Computed values

Nb7B6C3 (space group Cmmm), r2SCAN structure, axes a < c < b | r2SCAN+SOC + Boltzmann transport with a constant mean free path (remark: the same calculation in r2SCAN missed its lab check; so anisotropic that a polycrystal's value can lie far from the mean) | apparent carrier density from the size of the mean Hall coefficient at 295 K: 1.17 ×10²² cm⁻³ | Hall mobility at 295 K per nm of mean free path: 2.12 cm²/(V s)
SrNi2As2 (space group I4/mmm, no. 139), r2SCAN structure | LAK + Boltzmann transport with a constant mean free path (remark: the same calculation in r2SCAN missed its lab check; so anisotropic that a polycrystal's value can lie far from the mean) | apparent carrier density from the size of the mean Hall coefficient at 295 K: 91.1 ×10²² cm⁻³ | Hall mobility at 295 K per nm of mean free path: 0.0570 cm²/(V s)
ZrNiSi (space group Pnma, no. 62), r2SCAN structure, axes b < a < c | PBEsol + Boltzmann transport with a constant mean free path (remark: the same calculation in r2SCAN missed its lab check) | apparent carrier density from the size of the mean Hall coefficient at 295 K: 0.292 ×10²² cm⁻³ | Hall mobility at 295 K per nm of mean free path: 2.68 cm²/(V s)
La2CCl (space group R-3m, no. 166), r2SCAN structure | r2SCAN+SOC + Boltzmann transport with a constant mean free path (remark: the same calculation in r2SCAN missed its lab check; so anisotropic that a polycrystal's value can lie far from the mean) | apparent carrier density from the size of the mean Hall coefficient at 295 K: 1.75 ×10²² cm⁻³ | Hall mobility at 295 K per nm of mean free path: 1.65 cm²/(V s)
antifluorite Rh2P, r2SCAN structure | HSE06 + Boltzmann transport with a constant mean free path (remark: the same calculation in r2SCAN missed its lab check) | apparent carrier density from the size of the mean Hall coefficient at 295 K: 2.54 ×10²² cm⁻³ | Hall mobility at 295 K per nm of mean free path: 2.54 cm²/(V s)
ZrRhSn (space group P-62c, no. 190), r2SCAN structure | LAK + Boltzmann transport with a constant mean free path (remark: the same calculation in r2SCAN missed its lab check; so anisotropic that a polycrystal's value can lie far from the mean) | apparent carrier density from the size of the mean Hall coefficient at 295 K: 0.493 ×10²² cm⁻³ | Hall mobility at 295 K per nm of mean free path: 3.57 cm²/(V s)
Pt3Si (space group Pnma, no. 62), r2SCAN structure, axes c < a < b | r2SCAN+SOC + Boltzmann transport with a constant mean free path (remark: the same calculation in r2SCAN missed its lab check) | apparent carrier density from the size of the mean Hall coefficient at 295 K: 1.44 ×10²² cm⁻³ | Hall mobility at 295 K per nm of mean free path: 1.16 cm²/(V s)
LiRh3 (space group Imm2, no. 44), r2SCAN structure, axes a < c < b | r2SCAN+SOC + Boltzmann transport with a constant mean free path (remark: the same calculation in r2SCAN missed its lab check; so anisotropic that a polycrystal's value can lie far from the mean) | apparent carrier density from the size of the mean Hall coefficient at 295 K: 6.93 ×10²² cm⁻³ | Hall mobility at 295 K per nm of mean free path: 1.36 cm²/(V s)
Ag2ScAl (space group Fm-3m, no. 225), r2SCAN structure | LAK + Boltzmann transport with a constant mean free path (remark: the same calculation in r2SCAN missed its lab check) | apparent carrier density from the size of the mean Hall coefficient at 295 K: 2.33 ×10²² cm⁻³ | Hall mobility at 295 K per nm of mean free path: 1.76 cm²/(V s)
Mg2Cu (space group Fddd, no. 70), r2SCAN structure, axes a < b < c | PBEsol + Boltzmann transport with a constant mean free path (remark: the same calculation in r2SCAN missed its lab check) | apparent carrier density from the size of the mean Hall coefficient at 295 K: 13.3 ×10²² cm⁻³ | Hall mobility at 295 K per nm of mean free path: 0.357 cm²/(V s)
Li2CdPb (space group F-43m), r2SCAN structure | PBEsol + Boltzmann transport with a constant mean free path (remark: the same calculation in r2SCAN missed its lab check; the lattice has imaginary phonons at 295 K in one or more functionals) | apparent carrier density from the size of the mean Hall coefficient at 295 K: 0.790 ×10²² cm⁻³ | Hall mobility at 295 K per nm of mean free path: 2.29 cm²/(V s)
half-Heusler MgNiSb (space group F-43m), r2SCAN structure | PBEsol + Boltzmann transport with a constant mean free path (remark: the same calculation in r2SCAN missed its lab check) | apparent carrier density from the size of the mean Hall coefficient at 295 K: 3.01 ×10²² cm⁻³ | Hall mobility at 295 K per nm of mean free path: 1.99 cm²/(V s)